Simulation summary

bixbyite indium oxide, Fe_In, charge +2, spin 3/2, on the In site with 6 O at a mean 2.18 Å, about S6 symmetry, nucleus: In with 6 O at 2.10 to 2.33 Å, 3.33 Å from the atom with the most spin, mean of 6 alike
functional: r2SCAN on HSE06 geometries
remark: the sign means little, as η is near 1
e²Qq/h of ¹¹⁵In: 167 MHz

InGaZnO4 (P2/m), Zn on Ga's site next to Zn on Ga's site, Ga and Zn ordered in rows, charge 0, spin 1, about C2h symmetry, nucleus: In with 6 O at 2.16 to 2.21 Å, 3.27 Å from the atom with the most spin, mean of 2 alike
functional: DD-PBE0 on HSE06 geometries
e²Qq/h of ¹¹⁵In: 180 MHz
N↑ − N↓ in the atom's Voronoi cell: -0.002 electrons